{"formula": "Ca3LaGe4 (calcium lanthanum germanide)", "sg": "Pmm2", "xc": "DFT (r2SCAN)", "largest atom-resolved magnetic moment [Bohr magnetons]": 0.06, "saturation magnetic polarisation Js [T]": 0.02, "magnitude of the spin polarisation P at the Fermi energy [%]": 3}
{"formula": "TlRh5S8", "sg": "C2/m", "xc": "DFT (r2SCAN)", "formation enthalpy [eV per atom]": -0.57}